| Compound | Symmetry | Case | Theory | Remark | Final-state energy for H2 dissociation onto adjacent sites (r2SCAN) [eV] |
|---|---|---|---|---|---|
| (001) orthorhombic SrCaSi surface | Pnma | - | r²SCAN | on (001), next to Ca, Si and Sr | -1.16 |
| (111) cubic BaPdGe surface | P2_13 | - | r²SCAN | on the first side of (111), next to Ge and Pd | -0.81 |
| (100) tetragonal Er4Sb3Se surface | I4/mmm | - | r²SCAN | on (100), next to Er | 0.86 |
| (10-11) rhombohedral Hf4N3 surface | R3m | - | r²SCAN | on the second side of (10−11), next to Hf | -2.19 |
| Fe5SiB2 | I4/mcm | (001) surface | r²SCAN | on (001), next to Fe | -0.70 |
| Li2ZnGeTe4 | I-4 | (110) surface | r²SCAN | on (110), next to Te and Zn | 0.00 |
| (01-18) rhombohedral Ge5Te6 surface | R-3m | - | r²SCAN | on (01−18), next to Ge and Te | 0.62 |
| (100) orthorhombic Mn11Sn8 surface | Pnma | - | r²SCAN | on the Mn side of (100), next to Mn | -0.92 |